Q: What does PET-OMat-S (machine-learned potential) give for HfMo$_2$Si$_3$C$_6$ (No. 156)?
A: The ΔH$_f$ is 0.15 eV/atom.

Q: What does optB88-vdW give for Ba$_2$SrCu$_3$As$_3$ (No. 155) (R32 order with 42% unlike pairs) (remark: doubtful: it includes the strain energy of another functional's geometry)?
A: The ΔH$_f$ is -0.84 eV/atom.

Task: estimate the DFT-r2SCAN result for LuZnSn$_2$ (No. 129).
Answer: ΔH$_f$ -0.39 eV/atom

Task: estimate the AM05 result for NbMoAuAl$_5$ (No. 25) (remark: doubtful: it includes the strain energy of another functional's geometry).
Answer: ΔH$_f$ -0.36 eV/atom

Q: What does DFT-PBEsol give for Hf$_2$RhCu$_3$Al$_2$ (No. 156)?
A: The ΔH$_f$ is -0.49 eV/atom.

Task: estimate the MACE-MPA-0 (machine-learned potential) result for Co$_3$CuAl$_4$ (No. 10).
Answer: ΔH$_f$ -0.41 eV/atom

Q: What does DFT-r2SCAN give for AgAlSe2 (Pna21)?
A: The ΔH$_f$ is -0.74 eV/atom.

Task: estimate the MACE-MPA-0 (machine-learned potential) result for ScIrRh$_2$ (No. 123).
Answer: ΔH$_f$ -0.60 eV/atom

Task: estimate the DFT-r2SCAN result for CeYNi2Bi2 (P-4m2) (remark: doubtful: it includes the strain energy of another functional's geometry).
Answer: ΔH$_f$ -0.73 eV/atom

Q: What does PET-OMat-S (machine-learned potential) give for Mn2Ru3Pt2Ni3 (P4/mmm)?
A: The ΔH$_f$ is 0.04 eV/atom.

Task: estimate the AM05 result for Pd2Pb (P63/mmc).
Answer: ΔH$_f$ -0.22 eV/atom

Q: What does rev-vdW-DF2 give for Sn2SSe3 (P3m1)?
A: The ΔH$_f$ is -0.16 eV/atom.

Q: What does DFT (LDA) give for SnSi$_8$C (No. 160) (remark: doubtful: it includes the strain energy of another functional's geometry)?
A: The ΔH$_f$ is 0.31 eV/atom.

Q: What does DFT-r2SCAN give for V$_2$CrRh$_5$ (No. 8) (remark: doubtful)?
A: The ΔH$_f$ is -0.30 eV/atom.

Task: estimate the DFT-PBEsol result for Mg$_3$Hg$_3$Se$_2$Te$_4$ (No. 156).
Answer: ΔH$_f$ -0.57 eV/atom

Task: estimate the DFT-HSE06 result for ThPb (No. 141) (remark: doubtful: it includes the strain energy of another functional's geometry).
Answer: ΔH$_f$ -0.39 eV/atom